Simulation summary

1. NaHgAs (Cmcm): r²SCAN+rVV10 ΔEf -0.30 eV atom⁻¹
2. NaZnP (P4/nmm, no. 129): DFT (PBEsol) ΔEf -0.41 eV atom⁻¹
3. CsLiSn2 (R-3m, no. 166): r2SCAN meta-GGA ΔEf -0.34 eV atom⁻¹
4. MnSbTe2I (P3m1, no. 156): r²SCAN+rVV10 ΔEf -0.41 eV atom⁻¹
5. Mg4Rh2ZnSn (P4/mmm, no. 123): r²SCAN+rVV10 ΔEf -0.32 eV atom⁻¹
6. CdI2-type magnesium iodide: optB86b-vdW ΔEf -1.09 eV atom⁻¹; vs experiment: formation enthalpy -1.26 eV/atom (trigonal)
7. alpha-SnSe (Pnma): vdW-DF-cx ΔEf -0.45 eV atom⁻¹; vs experiment: formation enthalpy -88.7 kJ/mol (298.15 K)
8. SeI2Br (Imm2): r2SCAN meta-GGA ΔEf 0.01 eV atom⁻¹
9. BaTl2Se (P4/mmm, no. 123), NM calculation: r²SCAN+rVV10 ΔEf -1.09 eV atom⁻¹
10. Sr3Ca3P2N2 (R32, no. 155): DFT (PBEsol) ΔEf -0.99 eV atom⁻¹
11. LiLu2O2N (P-3m1, no. 164): r2SCAN meta-GGA ΔEf -2.76 eV atom⁻¹
12. KMg4BiAs2 (P4mm): r2SCAN meta-GGA ΔEf -0.67 eV atom⁻¹
13. NbTe4I (P-1, no. 2): r²SCAN+D4 ΔEf -0.38 eV atom⁻¹
14. BaTaN2 (P4/nmm, no. 129): r2SCAN meta-GGA ΔEf -1.18 eV atom⁻¹
15. Ra2SrCl6 (P-6, no. 174): r²SCAN+rVV10 ΔEf -2.94 eV atom⁻¹
16. Li3MgPtAu3 (R-3m): r2SCAN meta-GGA ΔEf -0.56 eV atom⁻¹
17. LaBi2S4Br (C2/m, no. 12): r²SCAN+rVV10 ΔEf -1.12 eV atom⁻¹
18. LaCd2SbO6 (P21, no. 4): r2SCAN meta-GGA ΔEf -2.07 eV atom⁻¹
19. lithium niobate (Pna21, no. 33): r2SCAN meta-GGA ΔEf -2.77 eV atom⁻¹; vs experiment: LiNbO3 (hexagonal, R3c): formation enthalpy -1365.2 kJ/mol, or -2.8299 eV/atom (298 K)
20. CdHTeF (P63, no. 173): r2SCAN meta-GGA ΔEf -1.06 eV atom⁻¹
21. NbSiS4 (C2/m): r2SCAN meta-GGA ΔEf -0.89 eV atom⁻¹
22. orthorhombic HCN (Imm2): r2SCAN meta-GGA ΔEf 0.32 eV atom⁻¹
23. B2 osmium monosilicide: r2SCAN meta-GGA ΔEf -0.35 eV atom⁻¹; vs experiment: OsSi (P213): formation enthalpy -65.2 kJ/mol (298 K)
24. Pt2In6Te (I4/mmm, no. 139): DFT (PBE) ΔEf -0.32 eV atom⁻¹
25. KZn4Sb3O12 (R3, no. 146): r2SCAN meta-GGA ΔEf -1.68 eV atom⁻¹
26. LiAgO (I4/mmm, no. 139): r²SCAN+rVV10 ΔEf -1.12 eV atom⁻¹
27. Bi2O2BrCl3 (P21/m, no. 11): r²SCAN+rVV10 ΔEf -1.13 eV atom⁻¹
28. SrTe2 (P4/nmm): r²SCAN+rVV10 ΔEf -1.22 eV atom⁻¹
29. CdSbS2Br (C2/m, no. 12): r²SCAN+rVV10 ΔEf -0.65 eV atom⁻¹
30. Sc2ZrN (P63/mmc, no. 194): r2SCAN meta-GGA ΔEf -1.02 eV atom⁻¹
31. CaAl2O4 (P21/c): HSE06 hybrid DFT ΔEf -3.16 eV atom⁻¹; vs experiment: formation enthalpy -2327 kJ/mol (298 K)
32. beta-molybdenum diboride: r2SCAN meta-GGA ΔEf -0.45 eV atom⁻¹; vs experiment: MoB2 (phase not stated): formation enthalpy -23 kcal/mol (298 K)